Simulation summary

RPBE//r2SCAN+rVV10 gives a neutral Ca atom on Ga's site in H-covered GaN(000-1) (H on three top atoms in four, 1.05 nm² cell) (remark: r2SCAN+rVV10 missed its lab check; includes a rearrangement of the surface; may include the trapping of the dopant's carrier; the polar slab has an unscreened field) a ΔE(6→4), negative when favorable of -0.16 eV.